Calculated properties

crystal; space group; system; theory; remark; hole conductivity effective mass (directional harmonic mean) [m_0]
HgSO4; F-43m; -; PBEsol+U; doubtful; 5.958
GaAlN2; P3m1; +0.8% biaxial strain in the (0001) plane; GLLB-SC; -; 0.619